## Ba2CuAgN (P4/mmm)
SOGGA results
remark: without LO-TO splitting
highest Γ-point phonon frequency: 663 cm⁻¹

## GaAl7Sb8 (P3m1)
r2SCAN meta-GGA results
remark: without LO-TO splitting
highest Γ-point phonon frequency: 332 cm⁻¹